DFT results

| Compound | Symmetry | Case | Method | Remark | Result |
|---|---|---|---|---|---|
| Ga2Al2As3Sb | Cmm2 | +2% uniaxial strain along [010] | GFN1-xTB (tight binding) | - | volume 24.1 Å^3/atom |
| BeCs4As2 | R-3m, rhombohedral | - | DFT-PBEsol | doubtful | static relative permittivity 9.3 |